- B2AlSb3 (P3m1, No. 156): DFT (PBE) cell volume per atom 21.9 A^3/atom
- NbSiC2 (P3m1, No. 156), P3m1 order with 38% unlike pairs: DFT (LDA) (remark: doubtful: it includes the strain energy of another functional's geometry) ΔE relative to the P63mc configuration -52.53 meV/atom
- EuCo2Al9 (P6/mmm, No. 191), at 15 GPa: DFT (PBE) maximum site-projected spin moment 6.554 μ_B
- ordered Si0.5Ge0.5 (Pmma, No. 51), -2% biaxial strain in the (010) plane: hybrid DFT (HSE06) (remark: doubtful: the step to a band edge, which was taken from another method's bands, may not hold here) calculated E_g (direct) 0.825 eV